Calculations on orthorhombic FeCuPt₃Pd₄ (Fmm2, no. 42) with SevenNet-0 (machine-learned potential) yield a B_0 of 166 GPa. With EAM (force field), we obtain for Fe7Co (P-6m2) a B_0 of 114 GPa. With hybrid DFT (HSE06), we obtain for tetragonal Mn₂IrPtSn₂ (P4̄m2, no. 115) a B_0 of 115 GPa. With DFT-PBEsol, we obtain for orthorhombic Ta₄Nb₃WIr₂ (Amm2, no. 38) (remark: doubtful: it relaxed to a cell whose proportions differ from the given one's by over 8%) a B_0 of 246 GPa. With MACE-MPA-0+D3(BJ) (machine-learned potential), we obtain for Hf3PtS8 (P2/m) a B_0 of 43 GPa. Calculations on orthorhombic Zn₂SnSiN₄ (Pmn2₁, no. 31) with DFT-PBEsol yield a B_0 of 177 GPa. With DFT (r2SCAN), we obtain for orthorhombic PtAuGa₂ (Pmc2₁, no. 26) a B_0 of 127 GPa. With MACE-MPA-0 (machine-learned potential), we obtain for hexagonal Ni₂Cu₃Al₃ (P6̄2m, no. 189) a B_0 of 126 GPa. With rigid-ion Morse (force field), we obtain for monoclinic Sr₂Zr₃O₈ (C2/m, no. 12) a B_0 of 99 GPa. With MACE-MPA-0 (machine-learned potential), we obtain for orthorhombic Ti₆InGaO₂ (Amm2, no. 38) a B_0 of 147 GPa. With MACE-MPA-0 (machine-learned potential), we obtain for tetragonal FeRhAl₂ (P4/mmm, no. 123) a B_0 of 195 GPa. Calculations on cubic NiInSn (F4̄3m, no. 216) with SevenNet-l3i5 (machine-learned potential) yield a B_0 of 79 GPa. With DFT-PBEsol, we obtain for Fe6CoPd3Ni2 (P4mm) a B_0 of 200 GPa. With DFT-PBEsol, we obtain for tetragonal Cu₂TlAlS₄ (I4̄, no. 82) a B_0 of 77 GPa. With MACE-MPA-0 (machine-learned potential), we obtain for Co3PdNi (Cmcm) a B_0 of 186 GPa. With PET-OMAD-S (machine-learned potential), we obtain for tetragonal Mg₅S₄Te (I4/m, no. 87) a B_0 of 65 GPa. Calculations on tetragonal Cs₂NiBr₅ (I4mm, no. 107) with PET-OMat-S (machine-learned potential) yield a B_0 of 8 GPa. With Stillinger-Weber (force field), we obtain for tetragonal Hg₂ZnSTe₂ (I4̄m2, no. 119) a B_0 of 51 GPa. With PET-MAD-S 1.6 (machine-learned potential), we obtain for tetragonal CaRuC (P4/nmm, no. 129) a B_0 of 72 GPa. Calculations on tetragonal Ti₂CO (P4/mmm, no. 123) with DFT-PBEsol yield a B_0 of 261 GPa. With PET-OMat-S (machine-learned potential), we obtain for tetragonal SrAuZn₂Sn (I4mm, no. 107) a B_0 of 53 GPa. Calculations on trigonal AlAsSiS (P3m1, no. 156) with PET-MAD-S 1.6+D3(BJ) (machine-learned potential) yield a B_0 of 38 GPa. With DFT-PBEsol, we obtain for cubic MgPtCuIn (F4̄3m, no. 216) a B_0 of 123 GPa. Calculations on hexagonal PdAu₃Cu₂In₃ (P6̄2m, no. 189) with PET-MAD-S 1.6 (machine-learned potential) yield a B_0 of 94 GPa.